compound; symmetry; case; functional; remark; result
anatase (titanium(IV) oxide); -; Y_Ti, charge +1, spin 1, about D2d symmetry, nucleus: Y with 6 O at 2.14 to 2.33 Å, part of the defect, 2.33 Å from the atom with the most spin; DD-PBE0 on HSE06 geometries; "a lower, rearranged state exists; the isotropic part lacks core polarization"; "isotropic ⁸⁹Y hyperfine coupling a 4.72 MHz; axial ⁸⁹Y hyperfine coupling b (A∥ = a + 2b) 0.31 MHz"
Cu(100) with one top-layer Cu atom replaced by As; -; -; rev-vdW-DF2; this method missed its lab check on pure metals; "substitution energy (As taken from gaseous AsH3 minus 3/2 H2, Cu returned to solid Cu) -1.58 eV; segregation energy (from the like site 5.4 Å deep, negative if this site is favored) -0.98 eV"
a-In–Ga–Zn–O with cation ratio In:Ga:Zn = 4:2:3; -; "O atom (bonded to 2 In and 1 Ga; 3.28 Å from the defect) at interstitial H (charge -1; as a hydroxyl; nearest metals Ga at 2.3 Å, Zn at 2.5 Å, Zn at 2.5 Å, Zn at 2.5 Å and Ga at 2.6 Å)"; DFT-r2SCAN; "not checked against measurements; a learned potential made the glass; it may ionize in a larger cell; metals trap two of the electrons, and in HSE06 such forms are almost never as stable as charge +1; without the cell's charged background, about 0.2 eV higher per unit of positive charge; with the core hole its sign may differ"; "initial-state O 1s binding-energy shift (relative to its element's mean in the defect-free film) -0.18 eV; initial-state O 1s binding-energy shift (relative to the same atom without the defect) 0.04 eV"
free-standing (110) slab of polar orthorhombic (Pca21) Hf0.5Zr0.5O2 with 8 cation layers; -; polar axis c, Hf and Zr in alternate planes, with 3 × (O added as a peroxide) on each face per 37 Å² cell; r²SCAN+rVV10; "the same calculation in HSE06 missed its lab check; the k-mesh can miss a band edge"; "ionisation energy (from the bulk band edge, face with the higher vacuum level) 9.15 eV; ionisation energy (from the bulk band edge, face with the lower vacuum level) 8.74 eV"
α-aluminum(III) oxide; #167; Ag_Al; DD-RSH-CAM; "less sure for a partly filled d or f shell; the host's gap may be too wide"; "transition level above valence band (+2/+1) 1.61 eV; transition level below conduction band (+2/+1) 8.37 eV; transition level above valence band (+1/0) 2.03 eV; transition level below conduction band (+1/0) 7.95 eV; transition level above valence band (0/-1) 3.83 eV; transition level below conduction band (0/-1) 6.15 eV"
HfO2, polar orthorhombic phase (Pca21); -; (101) film at -1% biaxial strain, single domain, axis 1 the long one and 3 along the polarization as counted from fluorite; DFT-PBEsol; not checked against measurements; "elastic constant C11 416 GPa; elastic constant C22 398 GPa; elastic constant C33 393 GPa; elastic constant C23 136 GPa; elastic constant C13 128 GPa; elastic constant C12 170 GPa"
a-In–Ga–Zn–O with cation ratio In:Ga:Zn = 3:1:2; -; "In atom (neighbours O at 2.04, 2.05, 2.13, 2.26 and 2.26 Å; nearest metal Zn at 2.77 Å), defect-free, quenched sample 4"; DFT-r2SCAN; "not checked against measurements; a learned potential made the glass"; initial-state In 1s binding-energy shift (relative to its element's mean in the defect-free film) -0.27 eV
fourth transition state in the aqueous cleavage of the Ge-O bond of GeCl3-OGeH3 (a cluster model of GeO2) by F⁻; -; "3 further explicit waters, etchant at 1 mol/L, associative path; at this point: Ge-O breaks"; B3LYP-D4/C-PCM; -; "Ge-O distance (bond to the leaving group) 2.830 Å; magnitude of the imaginary frequency 55 cm-1"
gas-phase reaction Ti(vinyl)(NMe2)3 → Ti(NMe2)3 + vinyl; -; -; a collision-limit estimate on CCSD(T)//PBE0-D3(BJ); not checked against measurements; "log10 of an upper bound on the high-pressure rate constant in s⁻¹ (200 °C) -16.9; log10 of an upper bound on the high-pressure rate constant in s⁻¹ (300 °C) -10.7; log10 of an upper bound on the high-pressure rate constant in s⁻¹ (400 °C) -6.3"
gaseous Ru(OH)2⁺; -; quartet, cation of: dihydroxoruthenium; ωB97X-D3(BJ); a ground state's spin is unsure; "Hirshfeld charge on the Ru atom 0.99 e; Hirshfeld charge on each hydroxo ligand 0.00 e; Hirshfeld spin population on the Ru atom 2.52; Hirshfeld spin population on each hydroxo ligand 0.24"
amorphous In-Ga-Zn oxide (In:Ga:Zn = 1:3:6); -; "O atom (neighbours Zn at 1.92 Å (which has 5 O), Zn at 1.94 Å (4 O), Zn at 1.99 Å (5 O), Zn at 2.00 Å (5 O); 2.33 Å from the defect) at interstitial H (charge 0; as H on metal; nearest metals Zn at 1.8 Å, Zn at 2.4 Å, Ga at 2.7 Å, Ga at 2.8 Å and In at 3.3 Å)"; LAK on r²SCAN geometries; "a learned potential made the glass; the structure isn't a minimum in HSE06; this form is never the stable one in HSE06"; "isotropic ¹⁷O hyperfine coupling -64.0 MHz; principal ¹⁷O hyperfine value (smallest in size) -40.0 MHz; principal ¹⁷O hyperfine value (middle in size) -41.0 MHz; principal ¹⁷O hyperfine value (largest in size) -111 MHz"
ZrO2(-111) (monoclinic, hydroxylated, bridging OH at 4.5 nm⁻²); -; "surface O atom (bonded to H and Zr, and to Cl of the adsorbate; 0.8 Å above the adsorbate-free surface's top heavy atom) beside reacted ClF3 (split into ClF (on O) and 2 × F (on Zr)), coverage 0.75 per nm²"; r²SCAN ΔSCF on r²SCAN+rVV10 geometries; "its lab check passed, but had no case like this; other products may be lower; less sure, as electrons probably drifted into a level that the hole pulls down"; "core-level O 1s binding energy (from the vacuum level of the adsorbate-free surface, calibrated to one measured line) 538.41 eV; core-level O 1s binding-energy shift (relative to the substrate's own line) 3.75 eV; final-state (screening) part of the O 1s shift (relative to the substrate's own line) 0.59 eV"
cubic elemental silicon; #227; glide on (111) with slip vector 1/2[1-10], in the shuffle set, with 2×10²⁰ free holes per cm³; LDA on r²SCAN geometries; not checked against measurements; unstable stacking fault energy (also relaxed sideways) 1416 mJ/m²
otherwise hydrogen-terminated Si(110) surface; -; "reaction SiHCl(g) → SiHCl* (addition to dangling bonds; the Si atom bridges the two sites) at two bonded surface atoms (bare Ge and bare Ge), 1.25 nm² cell"; r²SCAN+rVV10; not checked against measurements; reaction energy (from the separated reactants to the product) -2.59 eV
hexagonal tantalum(III) nitride; #187; WC-type structure, in uniaxial strain normal to (0001), lateral lattice held; DFT-r2SCAN; past the first instability in r2SCAN; "distance between the Ta-N neighbours that the load stretches most (at 33% tensile strain) 2.560 Å; distance between the Ta-N neighbours that the load stretches most (at 36% tensile strain) 2.592 Å; distance between the Ta-N neighbours that the load stretches most (at 39% tensile strain) 2.625 Å"
uncovered MgO (100) crystal face; -; etch step CHF3(g) → CHF2 (on 1 Mg and 1 O) + F (on 1 Mg) (CHF3 breaking its C-F bond), 1.41 nm² cell; RPBE//r²SCAN+rVV10; not checked against measurements; "adsorption energy before reaction (negative if bound) 0.17 eV; reaction energy (from the separated reactants to the product) 0.40 eV"